Co3Sn4 [R-3m], fixed Rh3Sn4 cell | HSE | calculated band gap Eg: 0.00 eV
RbGeBi [P6_3mc] | r²SCAN | formation energy from the elements: -0.23 eV per atom
Cr5B3 [I4/mcm], pressurized to 12 GPa | WC | DOS within ~0.4 eV of EF: 0.766 states/eV per atom
PtTlSe [C2/m] | r²SCAN | volume per atom: 26.1 A^3/atom
C15 ScNi2, pressurized to 10 GPa | AM05 | lowest optical-branch frequency at the BZ center (negative for an imaginary mode): 116.2 cm-1
ThCr2Si2-type LaCo2Si2 [I4/mmm] | MS0 | DOS within ~0.4 eV of EF: 0.483 states/eV per atom
CuNCO [Cmcm] | rVV10 | lowest optical-branch frequency at the BZ center (negative for an imaginary mode): -71.87 cm-1
Ta2Ir5RuAl4 [I4/mmm] | MACE-MPA-0 (machine-learned potential) | VRH shear modulus G: 127.3 GPa | VRH-averaged elastic modulus E: 328.6 GPa | single-crystal elastic constant C11: 422.4 GPa | single-crystal elastic constant C12: 190.2 GPa | single-crystal elastic constant C13: 186.3 GPa | single-crystal elastic constant C33: 380.3 GPa
PdSe2 [Pa-3] | BEEF-vdW | longitudinal wave velocity of the polycrystalline aggregate: 3.650 km/s | isotropic aggregate VS: 1.427 km/s | Debye temperature ΘD from the average sound velocity: 173.9 K
C6H20Cl2N2O10 [C2/c], at 3 GPa | DFT-LDA | calculated band gap Eg: 5.99 eV
Ti4Ta4TeSe3 [I4mm] | r2SCAN+D3(BJ) | formation energy from the elements: -0.77 eV per atom
titanium(IV) sulfide (TiS2) [R-3m], pressurized to 3 GPa | DFT-LDA | DOS within ~0.2 eV of EF: 0.231 states/eV per atom | average Fermi velocity: 3.557 10⁵ m/s
VCo [Pm-3m], -1.5% uniaxial strain along [111] | MEAM (force field) | volume per atom: 11.3 A^3/atom
LaY2O4 [Cmcm], (001) in-plane biaxial strain of +1.5%, no out-of-plane cell relaxation | GGA-PBEsol (remark: doubtful: the average over energy may be far from the value at the Fermi level itself, and can even change the other way) | DOS within ~0.4 eV of EF: 0.265 states/eV per atom
Ag2ZnSiSSe3 [Cm], -2.4% biaxial strain in the (001) plane | GGA-PBEsol (remark: doubtful) | orientationally averaged effective hole mass (harmonic average): 0.422 m_e
Sc2MnTeO8 [Cmmm], spins alternating (010) planes | HSE | largest single-site spin moment (m_max): 3.009 μB | median energy of optical transitions: 7.917 eV
PtHgF6 [R-3] | HSE | calculated band gap Eg: 3.67 eV
Fe3Se4 [C2/m] | GGA-PBEsol | shortest bond length from Fe to its first coordination sphere: 2.317 angstrom | maximum first-shell bond length around iron: 2.984 angstrom
chromium aluminum carbide (Cr2AlC) [R3m] | MACE-MPA-0 (machine-learned potential) | bulk modulus: 173 GPa; vs lab value: Cr2AlC (MAX 211): bulk modulus 166 GPa (anvil cell compression)
BaLa2PbO6 [R-3] | TASK | orientationally averaged effective hole mass (harmonic average): 1.060 m_e | median energy of optical transitions: 9.516 eV
CaAl2Te4 [I422], biaxial ε∥ = +3%, (110) plane | HSE | lattice parameter along the a axis: 8.204 angstrom | c: 6.877 angstrom | density: 4.341 g cm⁻³ | average nearest-neighbor distance: 2.755 angstrom | shortest bond length from Te to its first coordination sphere: 2.635 angstrom | maximum first-shell bond length around tellurium: 2.651 angstrom
V3PtB4 [Pmmm], biaxial ε∥ = +3%, (001) plane | DFT-LDA | calculated band gap Eg: 0.00 eV
CI3F [Pnma], pressurized to 1.5 GPa | MACE-MPA-0+D3(BJ) (machine-learned potential) | volume per atom: 29.8 A^3/atom
TaAu5 [P4/mmm], [100] axis strained uniaxially by +0.75% | OFR2 | volume per atom: 17.2 A^3/atom
Ti3AlN [Pm-3m], [001] axis strained uniaxially by +1.2% | r²SCAN (remark: doubtful) | strain energy Es: -0.845 meV per atom
CH4N2Te [Pnma] | HSE06+D3 | calculated band gap Eg: 3.66 eV
RbLiMoO4 [P31c], +1% biaxial strain in the (0001) plane | r²SCAN | calculated minimum direct band gap: 4.982 eV
Pt7Si [Fm-3m] | PET-OMAD-S (machine-learned potential) | formation energy from the elements: -0.18 eV per atom
TiCoCuNi [F-43m] | r²SCAN (remark: doubtful: a missing or small moment may come from starting with too little spin, or none) | DOS within ~0.2 eV of EF: 0.849 states/eV per atom | average Fermi velocity: 2.100 10⁵ m/s
GaAlPAs [Pmm2] | GGA-PBEsol | onset energy of strong light absorption (abs. coeff. 10/μm): 2.403 eV | spectral reflectance at 589 nm: 35.69 % | refractive index at 589 nm: 3.959 | extinction coefficient at 589 nm: 0.178 | refractive index at 193 nm: 1.163 | extinction coefficient at 193 nm: 2.693
K2BaPtO4 [I-4m2] | SevenNet-0 (machine-learned potential) | VRH shear modulus G: 21.32 GPa | VRH-averaged elastic modulus E: 56.64 GPa | single-crystal elastic constant C11: 111.2 GPa | single-crystal elastic constant C12: 59.72 GPa | single-crystal elastic constant C13: 25.47 GPa | single-crystal elastic constant C33: 74.28 GPa
RbTiBr3 [P6_3/mmc] | SevenNet-0 (machine-learned potential) | formation energy from the elements: -1.50 eV per atom